compound  system  functional  remark  base-10 logarithm of the uptake rate on W(110) relative to Si3N4 at 150 °C  base-10 logarithm of the uptake rate on W(110) relative to Si3N4 at 250 °C  base-10 logarithm of the uptake rate on W(110) relative to Si3N4 at 350 °C
clean W(110) vs. a-Si3N4 bearing 4.3 NH2/nm² and 4.3 NH/nm²  initial uptake of tetrakis(dimethylamido)hafnium after the inhibitor p-toluidine (100 Pa; a full layer wherever it stays), at 10 Pa precursor  transition-state theory on optB88-vdW//r2SCAN+rVV10 (no better than guessing on published processes)  r2SCAN+rVV10 missed its lab check on sticking probabilities; first steps on ideal surfaces, not a film's selectivity; one patch of a glass that a learned potential made; the slab has a lower form; this approach missed its lab check on selectivity  -4.6  -4.1  -3.4